Computed values

| Crystal | Case | Theory | Remark | Result |
|---|---|---|---|---|
| CH3O adsorbed on Rh(100) | 1.16 nm² cell | RPBE//rev-vdW-DF2 | a forced packing, past saturation | mean formation energy per adsorbate at 11.2 per nm², referenced to CH4(g), H2O(g) and H2(g) 2.52 eV |
| an adlayer of atomic Cl on Al/Cu-terminated η2-CuAl(001) (axes b < c < a) | 1.23 nm² cell | optB88-vdW//rev-vdW-DF2 | not checked against measurements; the surface itself rearranges; may be far too high, as forms that rebuild the surface were set aside | adlayer formation energy per adsorbate at 10.6/nm², with gas-phase Cl2 as the reference state -2.15 eV |
| C2H5 adlayer on Al-terminated Ni2Al3(10-11) | 1.21 nm² cell | rev-vdW-DF2 | not checked against measurements | E_form per adsorbate (mean, 6.6 nm⁻², reference states CH4(g), H2(g)) 0.91 eV; E_form per adsorbate (mean, 8.3 nm⁻², reference states CH4(g), H2(g)) 1.14 eV |
| adsorbed acac layer on Al/Ru-terminated RuAl(110) | 1.77 nm² cell, acac: acetylacetonate | r2SCAN+rVV10//rev-vdW-DF2 | not checked against measurements; a forced packing, past saturation; the slab's lower magnetic state isn't used | mean formation energy per adsorbate at 3.9 per nm², referenced to CH4(g), H2O(g) and H2(g) 4.97 eV |
| atomic fluorine adsorbed on ZrAl3(110) (D0_23 structure, Al termination) | 1.47 nm² cell | optB88-vdW//rev-vdW-DF2 | not checked against measurements; the surface itself rearranges; may be far too high, as forms that rebuild the surface were set aside | adlayer formation energy per adsorbate at 14.3/nm², with gas-phase F2 as the reference state -4.59 eV; adlayer formation energy per adsorbate at 16.3/nm², with gas-phase F2 as the reference state -4.56 eV |